Calculated properties

compound	space group	case	functional	remark	E_f [eV/atom]
In2CS	P-4m2	-	HSE06	doubtful: it includes the strain energy of another functional's geometry	0.1
Ba2SiGeTe6	P-1	P-1 ordering, 100% unlike pairs	r2SCAN	-	-0.9
NiAuSn2	P21/m	-	HSE06	-	-0.1
NdNi4Si	Cmmm	-	SevenNet-l3i5 (machine-learned potential)	-	-0.6
VMo2Se2Te4	P3m1	-	PET-OMat-S (machine-learned potential)	doubtful: it includes the strain energy of another functional's geometry	-0.4
Sc3IrO6	R-3	-	r2SCAN	-	-3.1
VFeNi4	Cmmm	-	r2SCAN-L	doubtful: it includes the strain energy of another functional's geometry	-0.1
MgTa4InC2	P-6m2	-	PET-OMat-S (machine-learned potential)	-	-0.4